Compound	Space group	System	Functional	Result
K₂Au(101̄1) surface	P6₃/mmc	-	r2SCAN+rVV10	surface energy 0.1 J/m²
Sc3TiAs4	R-3m	-	r2SCAN	shear modulus 65 GPa; Young's modulus 160 GPa
Li₄Sc₇Zr₁₀N₁₉	P3m1	-	r2SCAN	volume 11 Å³ per atom
B2 YRh	Pm-3m	(221) surface	r2SCAN	surface energy 1.5 J/m²